Simulation summary

Compound & Case & Method & Remark & CBM weight on W [%] & Minority-minus-majority spin splitting of the conduction band minimum (CBM) [eV] \\
\hline
Zn2SnO4 (P4122) with W on 3.12% of the Zn sites (7.7×10²⁰ cm⁻³) & periodic array of neutral dopants, site beside 6 O, at the undoped r2SCAN lattice, site symmetry 2, no spin-orbit coupling & DFT-r2SCAN & not checked against measurements & 3.9 & 0.050 \\